First-principles data

When a Zn atom (neighbours O at 1.96, 1.99, 2.02 and 2.04 Å; nearest metal In at 2.99 Å; 2.67 Å from the defect) at interstitial H (charge +1; as a hydroxyl; nearest metals Zn at 2.4 Å, Zn at 2.5 Å, Zn at 2.7 Å, In at 3.1 Å and Ga at 3.4 Å) in low-density non-crystalline InGaZnO4 (mass density 5.53 g/cm³) is calculated with HSE06 on r²SCAN geometries (remark: such values missed their lab check; a learned potential made the glass; includes a lasting rearrangement of the glass), the zinc-67 quadrupolar coupling C_Q is 10.9 MHz and the asymmetry ηQ of the quadrupole coupling tensor is 0.86. We ran ωB97M-V//ωB97X-D3(BJ) on gaseous MoOClI⁻ (doublet, anion of: chloroiodooxomolybdenum) and found that its ΔE_elec (quartet − doublet) is 0.27 eV.